Computed values

ωB97X-D3(BJ) gives the transition state of the gas-phase ligand exchange Ti(N(CH3)2)4 + BCl3 → Ti(N(CH3)2)3Cl + BCl2N(CH3)2 (singlet path) a d(B–N) of the forming bond of 1.47 Å and a Mayer bond order of the developing boron–nitrogen bond of 1.06.
ωB97X-D3(BJ) gives the product complex of the gas-phase ligand exchange Mo((CH3)3CN)2(N(CH3)2)2 + BH3 → MoH((CH3)3CN)2(N(CH3)2) + BH2N(CH3)2 (S = 0) a r_B–N (bond formed during the reaction) of 1.58 Å and a B-N Mayer bond order (bond formed by the reaction) of 0.75.
ωB97X-D3(BJ) predicts that BCl(NH₂)₂ + NH₃ → B(NH₂)₃ + HCl (gas-phase protonolysis) has a length of the newly formed B–N bond in the first product of 1.43 Å, a B-N Mayer BO (bond formed, product 1) of 1.33, a Hirshfeld stockholder charge on the first product's boron atom of 0.20 e, a H-Cl bond length in the second product (bond formed by the reaction) of 1.28 Å and a Mayer bond order between the newly bonded H and Cl atoms in the second product of 0.99.